optB88-vdW gives trigonal MoS8Ta2W (P3m1) a DOS within ~0.4 eV of EF of 0.332 states/eV per atom. HISS predicts that InSb-IV (Cmcm) has a DOS within ~0.4 eV of EF of 0.255 states/eV per atom. r2SCAN meta-GGA gives cubic CaInMgSc (F-43m) a DOS within ~0.4 eV of EF of 0.612 states/eV per atom. r2SCAN meta-GGA gives neutral H_i in tetragonal CsCuF3 (I4/mcm) (30-atom cell) a DOS within ~0.4 eV of EF of 0.265 states/eV per atom. HSE06 hybrid DFT gives hexagonal FeSb2Y6 (P-62m) (remark: doubtful: the cells may be in different spin or electronic states, so their differences needn't come from the stated change) a DOS within ~0.4 eV of EF of 0.687 states/eV per atom, a spin polarization around the Fermi energy of -17.93 % and a largest local magnetic moment (spin contribution) of 3.104 Bohr magnetons. r2SCAN meta-GGA predicts that YNi2B2C (I4/mmm) has a DOS within ~0.4 eV of EF of 0.401 states/eV per atom. r2SCAN-L predicts that a neutral H interstitial in La2Pd4InSi3 (P-4m2) (30-atom cell) has a DOS within ~0.4 eV of EF of 0.531 states/eV per atom. DFT (PBEsol) predicts that ScRhPt2 (C2/m) has a DOS within ~0.4 eV of EF of 0.784 states/eV per atom, a G_VRH of 118.9 GPa, a Hill-averaged Young's modulus of 303.2 GPa, a Poisson's ratio (Voigt–Reuss–Hill average) of 0.275, a polycrystalline longitudinal sound velocity of 5.086 km/s and a speed of sound (shear waves, polycrystal) of 2.834 km/s. optPBE-vdW gives neutral H_i in cubic Pd7Y (Fm-3m) (32-atom cell) (remark: doubtful) a DOS within ~0.4 eV of EF of 1.023 states/eV per atom. r2SCAN meta-GGA gives Pt_Rh in B2 AlRh (Pm-3m) (1 in 16) a DOS within ~0.4 eV of EF of 0.361 states/eV per atom. HISS predicts that monoclinic FeMn4Ni5 (C2/m) has a DOS within ~0.4 eV of EF of 0.105 states/eV per atom, a spin polarization around the Fermi energy of 99.02 % and a largest local magnetic moment (spin contribution) of 4.051 Bohr magnetons. DFT (PBEsol) predicts that Co_Fe (site 3 of 6) in tetragonal Fe6MnNi8Pt (I4mm) (8.33% Co) has a DOS within ~0.4 eV of EF of 0.986 states/eV per atom, a spin polarization around the Fermi energy of -17.76 %, a total spin moment ms of the cell of 46.19 Bohr magnetons and a largest local magnetic moment (spin contribution) of 2.923 Bohr magnetons. OFR2 predicts that orthorhombic Cu6Ga6Zr (Immm) has a DOS within ~0.4 eV of EF of 0.254 states/eV per atom. rVV10 predicts that Sn_In in Bi2Te3-type In2Te3 (1 in 14) has a DOS within ~0.4 eV of EF of 0.402 states/eV per atom. r2SCAN+rVV10 gives triclinic Ag17Cu3 (P1) (remark: doubtful) a DOS within ~0.4 eV of EF of 0.235 states/eV per atom. BLYP predicts that Mn2Au4Pd3 (C2/m) (remark: not the ground state) has a DOS within ~0.4 eV of EF of 0.423 states/eV per atom, a spin polarization around the Fermi energy of -31.43 % and a largest local magnetic moment (spin contribution) of 3.950 Bohr magnetons. DFT-LDA predicts that neutral V_Al (12-fold site) in trigonal Al4CuNi (P-3m1) (24-atom cell) has a DOS within ~0.4 eV of EF of 0.396 states/eV per atom. r2SCAN meta-GGA gives a neutral Sb vacancy (6-fold site) in YPd6Sb4 (P-6m2) (33-atom cell) a DOS within ~0.4 eV of EF of 0.457 states/eV per atom. MS0 predicts that Zn substituting for Ni in Cr3Ni (Pm-3n) (1 in 8) has a DOS within ~0.4 eV of EF of 1.262 states/eV per atom. r2SCAN meta-GGA predicts that neutral Pd_As in orthorhombic AsLa2Pd (Cmcm) (32-atom cell) has a DOS within ~0.4 eV of EF of 0.672 states/eV per atom. rVV10+SOC predicts that TiW4Si10 (I4/mmm) has a DOS within ~0.4 eV of EF of 0.218 states/eV per atom. DFT (PBEsol) gives monoclinic Ge4NbTa2VZr4 (C2/m) a DOS within ~0.4 eV of EF of 0.541 states/eV per atom and an enthalpy of mixing ΔH_mix from the Immm end members Zr2TaNbGe2 and Zr2TaVGe2 of 8.509 meV/atom. rVV10 gives HfSe3 (P21/m) (remark: doubtful: the average over energy may be far from the value at the Fermi level itself, and can even change the other way) a DOS within ~0.4 eV of EF of 0.141 states/eV per atom. DFT-LDA predicts that Mo_Sn in Cu3Au-type Pt3Sn (1 in 8) has a DOS within ~0.4 eV of EF of 0.543 states/eV per atom, a spin polarization around the Fermi energy of 5.87 %, a total spin moment ms of the cell of 0.828 Bohr magnetons and a largest local magnetic moment (spin contribution) of 0.508 Bohr magnetons.